Simulation summary

Sc8Ge3SiTe4 [R-3m]
functional: DFT-r2SCAN
unscreened plasma energy of free electrons: 2.18 eV
least unscreened plasma energy over polarisations: 2.09 eV
lowest plasmon: 16.31 eV
sunlight absorbed by an opaque piece: 56 %
daylight through a 10 nm film: 35 %
width of hyperbolic range: 0.00 eV

TaNiZn [P-62m]
functional: DFT-r2SCAN
unscreened plasma energy of free electrons: 3.84 eV
least unscreened plasma energy over polarisations: 1.71 eV
lowest plasmon: 16.70 eV
sunlight absorbed by an opaque piece: 42 %
daylight through a 10 nm film: 17 %
width of hyperbolic range: 0.00 eV